Al3BP3As(100) surface in Pmm2, No. 25, 9.2 Å thick film; r²SCAN; surface formation energy: 0.9 J/m2
LaBiO3(100) surface in Pnma, No. 62, 6.5 Å thick film; GGA-PBEsol; surface formation energy: 0.7 J/m2
CaAl4(100) surface in I4/mmm, No. 139, 4.3 Å thick film; r²SCAN+D4 (remark: doubtful: it includes the strain energy of another functional's geometry); surface formation energy: 1.0 J/m2
Rb2NiSb2(100) surface in Cmcm, No. 63, 14.7 Å thick film; GGA-PBEsol; surface formation energy: 0.2 J/m2
TaPtCuZn(110) surface in F-43m, No. 216, 13.0 Å thick film; r²SCAN; surface formation energy: 2.0 J/m2
Pd2Ni in Immm, (010) surface, 9.2 Å film; PET-OMat-S (machine-learned potential); surface formation energy: 1.7 J/m2
ordered CdS0.5Te0.5(010) surface in Pmc21, No. 26, 22.5 Å thick film; r²SCAN+D3(BJ); surface formation energy: 0.4 J/m2
ScTlGeCl6(11-20) surface in P312, No. 149, 13.4 Å thick film; vdW-DF3-opt2 (remark: doubtful: it includes the strain energy of another functional's geometry); surface formation energy: 0.2 J/m2